According to rVV10, Hf3SSe4Te (P3m1) (-0.5% uniaxial strain along [11-20]) has a density of states within about 0.2 eV of the Fermi level of 0.202 states/eV per atom, an energy relative to the unstrained cell of 0.234 meV/atom and a uniaxial stress, positive in tension of -0.469 GPa.
According to DD-r2SCANH, ordered BaS0.5Te0.5 (R-3m) has a calculated band gap of 2.86 eV.